First-principles data

- Zn3GeSb4 in I-42m, neutral Sb-on-Zn antisite (site 1 of 2), 32-atom cell: DFT (PBEsol) density of states within about 0.4 eV of the Fermi level 0.367 states/eV per atom
- Cd₄HgSeTe₄ in No. 8, (010) surface, thickness t = 4.5 Å: DFT (PBEsol) surface energy 0.2 J/m²
- VFePtPd in I-4m2, (100) surface, 5.6 Å film: DFT (PBEsol) (remark: doubtful) work function 4.6 eV
- SrAcO₂I in No. 107: HSE06 hybrid DFT lattice constant a 4.302 Å, lattice constant c 14.05 Å
- Be₂Ru in No. 194, (10-10) surface, thickness t = 11.2 Å: HSE03 density of states within about 0.2 eV of the Fermi level 0.542 states/eV per atom
- Sc₃GeN₂ in No. 194: r2SCAN meta-GGA density of states within about 0.4 eV of the Fermi level 0.218 states/eV per atom
- NaHF₂ in No. 58: DFT (PBEsol) lattice constant a 4.708 Å, lattice constant b 5.548 Å, lattice constant c 3.424 Å
- PdCuAl2 in Fm-3m, Co substituting for Pd, 1 in 8: rMS-RPBEl density of states within about 0.4 eV of the Fermi level 0.237 states/eV per atom